DFT results

formula, system, theory, remark, result
perovskite-phase SrTiO3 with 1 indium and 1 niobium co-substituted for titanium in every 4 formula units, "minimum-energy configuration among those sampled, fully optimized, P1 symmetry, a ≤ b ≤ c in pseudocubic notation", PBEsol on r2SCAN+rVV10 geometries, not checked against measurements, mean Z*aa(In) 4.06 e; bb component of the Born effective charge tensor averaged over In sites 4.06 e; Born effective charge along c averaged over all In ions 4.20 e; mean Z*aa(Nb) 6.73 e; bb component of the Born effective charge tensor averaged over Nb sites 6.73 e; Born effective charge along c averaged over all Nb ions 7.92 e
rutile TiO2 with 4 In_Ti and 2 V_O per 8-f.u. cell, "lowest arrangement found, stress-free, space group Imma, the ideal rutile cell's axes a ≤ b", PBEsol on r2SCAN+rVV10 geometries, not checked against measurements; the rutile cell is probably only metastable, mean Z*aa(In) 3.60 e; bb component of the Born effective charge tensor averaged over In sites 3.60 e; Born effective charge along c averaged over all In ions 3.46 e; mean Z*aa(Ti) 4.28 e; bb component of the Born effective charge tensor averaged over Ti sites 4.28 e; Born effective charge along c averaged over all Ti ions 5.54 e